Compound & Space group & Functional & Magnetic moment [μB/atom] \\
\hline
CrF$_3$In & P-1, triclinic & r²SCAN+U+rVV10 & 0.00 \\